At the optB86b-vdW on r2SCAN geometries level, Zr on V's site in VN (space group P-6m2) (rich limits set by the pure elements or spontaneous vacancies, ignoring other compounds) (remark: not checked against measurements) shows a dissolution energy of Zr from bulk Zr (V-rich) of 1.21 eV and a dissolution energy of Zr from bulk Zr (N-rich) of -1.52 eV. According to G0W0@ωB97X-D3(BJ)//ωB97X-D3(BJ), gaseous Rh(acac)2 (name: bis(acetylacetonato)rhodium) (remark: not checked against measurements) has an EB of occupied level 7 (numbered from the HOMO, degenerate levels grouped) of 9.7 eV, an EB of occupied level 8 (numbered from the HOMO, degenerate levels grouped) of 9.7 eV, an EB of occupied level 9 (numbered from the HOMO, degenerate levels grouped) of 10.6 eV, an EB of occupied level 10 (numbered from the HOMO, degenerate levels grouped) of 10.8 eV, an EB of occupied level 11 (numbered from the HOMO, degenerate levels grouped) of 11.6 eV and an EB of occupied level 12 (numbered from the HOMO, degenerate levels grouped) of 11.9 eV. According to r2SCAN with semicore states, a Ga atom (bonded to 4 O at 1.84 to 1.95 Å) in amorphous In-Ga-Zn-O (In:Ga:Zn = 1:1:2) (non-defective cell, melt-quench realization 8) (remark: such values missed their lab check; a learned potential made the glass) has a nuclear quadrupole coupling constant C_Q of ⁷¹Ga of -22.5 MHz. At the DFT-r2SCAN level, a Tc substitutional on Si in zinc-blende SiGe (space group #216) (atomically ordered alloy, global-minimum geometry for each charge state q) (remark: one charge would lose its carrier to a band; not checked against measurements) shows a trap level Et − Ev (+/0) of -0.10 eV, a ∂(ε(+1/0) − E_VBM)/∂P of -12 meV/GPa and a d[EC − ε(+1/0)]/dP of -5 meV/GPa. At the optB86b-vdW level, a bilayer of GaSe-type Ga2SSe (S-Ga-Ga-Se from the bottom) on GaSe-type Ga2SSe (Se-Ga-Ga-S from the bottom) in AbbA BaaB stacking (sites lettered from the bottom, anions in capitals) (remark: not checked against measurements; sensitive to the choice of valence shells) shows a vdW gap d_vdW (atomic plane to atomic plane) of 3.134 Å. At the DFT-HSE06 level, a single aluminum vacancy near the interface of fully strained Al0.25Ga0.75N on (0001)-oriented GaN (3.5 Å deep in Al0.25Ga0.75N, from interface 2 (N-polar (000-1) GaN against Al0.25Ga0.75N), 4-fold N coordinated) (remark: one site in one model; a broken-symmetry spin state; this method missed its lab check) shows an effective correlation energy U_eff at charge state 0 of 0.71 eV. At the PBEsol on r2SCAN geometries level, a primary knock-on antimony atom in antimony telluride (tetradymite structure, recoil atom with 6 Te bonds, 140-atom supercell at 0 K, r2SCAN+rVV10 equilibrium lattice, kicked along [-0.07 1 -0.93 -0.04], 44° off the nearest bond, line of flight 2.0 Å from the Sb atom 3.8 Å ahead, one trajectory, recoil energy 9.95 eV) (remark: not checked against measurements) shows a trajectory maximum of E_pot − E_pot(perfect crystal) of 6.37 eV. According to DFT-HSE06, S on O's site next to interstitial H in beta-Ga2O3 (space group C2/m) (on the O site with 3 Ga neighbours at a mean 1.91 Å, net spin 0 μB at charge +3 and 1 μB at charge +2) (remark: a lower electronic state was found; one charge is never the lowest (negative U); the pair isn't bound at some charges; one vibration describes it poorly; the host also self-traps holes; from an extrapolated curve; such barriers missed their lab check, and real ones can be far lower) has a Marcus barrier for valence-band hole capture by the +2 charge state of 0.06 eV. According to r2SCAN+rVV10 on rescaled r2SCAN geometries, interstitial I in iridium monosilicide (space group #62) (other low-energy position, I in place of a host Si pushed off-site, I neighbors Ir ×6 and Si ×2, I offset 0.12 Å from the nearest regular Si lattice site) (remark: not checked against measurements; the lowest interstitial has a host atom off its site, which may take a high barrier to reach; the small cell strains the interstitial, raising its energy) has a relative energy E_rel with respect to the site most favoured by r2SCAN (I with 6 Ir and 3 Si neighbours, host Si pushed off its lattice site, no zero-point correction) of 0.08 eV. According to DFT-PBEsol, V_P-mediated Se_P diffusion in gallium phosphide (path: the lowest for long-range travel, charge -2) (remark: a rival form or path lies close; not checked against measurements) has a migration volume ΔVm = ∂Em/∂P of -0.2 Å3, a biaxial strain sensitivity of the activation energy for migration, (001) plane, tension positive, signed minimum over orientations of -15 meV/%, a maximum ∂Em/∂ε_biax over orientations, (001) plane, tensile strain positive of 17 meV/%, a min. dE_m/dε over orientations (uniaxial stress ∥ [110], tensile ε > 0) of -94 meV/% and an upper limit over orientations of the slope of hopping barrier versus tensile strain, uniaxial loading along [110] of 111 meV/%. At the r2SCAN + T-matrix and Boltzmann transport level, a C substitutional on N in β-silicon nitride (2c site of nitrogen (threefold axis), +1 charge state, off-site relaxed C, no scattering by free carriers, 1·10²⁰ defects per cm³) (remark: this method missed its lab check on dopants that give free carriers; the defect's scattering is probably a little low; this method makes the pure crystal's conductivity far too high) shows a lattice thermal conductivity perpendicular to the c axis at 300 K of 106 W m⁻¹ K⁻¹ and a c-axis lattice thermal conductivity κL at 300 K of 214 W m⁻¹ K⁻¹. At the ωB97M-V/SMD//B3LYP-D4 level, the aqueous cleavage of the In-As bond of InCl2(H2O)-AsH2 (a cluster model of InAs) by H3PO4 (3 further explicit waters, etchant at 1 mol/L, a path on which the metal first binds the new group) (remark: this method missed its lab check; the metal has fewer neighbors than in many solids, so may react far more easily than its film; the metal may hold too few waters; ωB97M-V's barriers on metals are below measured ones) shows a log10(k_Eyring/s⁻¹) per bond at 25 °C with 1 mol/L etchant of 0.9.